Calculated properties

formula	system	theory	remark	bond length O-C [Å]	bond length O-Si [Å]	hydrogen-bond length from H to its acceptor (accepted from O) [Å]	height above the adsorbate-free surface's top heavy atom [Å]
OH-terminated α-cristobalite SiO2(101) bearing 4.9 single Si–OH groups per square nanometer	O atom (in C3H9O3Si; bonded to C and Si; accepting an H bond from O; one of 3 alike) of the adsorbed product of the step O-H* + SiPh(OMe)3 → O-Si(OMe)3* + C6H6, coverage = 0.61/nm2	r²SCAN+rVV10	the product may have lower forms	1.44	1.62	1.87	1.4